## CaFe2Cl6 in C2/m
r2SCAN+U+rVV10 results
magnetic moment: 0.00 μB per atom

## (001) Ca5Si4 surface in #12, terminated by half a layer of Ca, with CaSi beneath
r2SCAN results
tensile surface stress averaged over directions: 1.4 N/m

## (111) AsTe surface in #225, terminated by half a layer of As, with Te beneath
r2SCAN+rVV10 results
work function: 4.61 eV

## (010) Rb4Fe2O5 surface in #15, Rb-terminated, with Rb and 2 O beneath, from the bulk band edges
r2SCAN+U results
ionization energy: 2.84 eV

## (102) WO3 surface in #14, O-terminated, with O and W beneath
r2SCAN results
outer atoms move out from slab middle (O): 0.56 Å

## NbGa2Al in I-4m2, (001) surface, ending in NbGa over GaAl and, on the other side, ending in GaAl over NbGa
r2SCAN results
mean surface energy: 1.76 J/m²
mean tensile surface stress averaged over directions: 2.7 N/m

## KNaS in #62, interstitial H (H_i)
r2SCAN with HSE06 band edges results
unpaired electrons (charge +1): 0.00
unpaired electrons (charge 0): 1
unpaired electrons (charge -1): 0.00

## AgTiF6 in P-1, (01-1) surface, ending in F over 2 F
r2SCAN results
computed gap at face: 1.05 eV